Calculated properties

potassium hexabromostannate in P2<sub>1</sub>/c, #14, point defect Se<sub>Br</sub> (site 3 of 3), 8.33% Se doping | DFT (LDA) | net spin moment of the cell 1 μB | largest spin moment on one atom 0.325 μB
CdZnSSe in P3m1, #156, point defect Sb<sub>Se</sub> (next to 1 Cd and 3 Zn), 1 out of 8 | PBE+D3(BJ) (remark: doubtful: the moment doesn't fit the electron count, so bands are partly filled on this k-mesh) | net spin moment of the cell 0.556 μB | largest spin moment on one atom 0.295 μB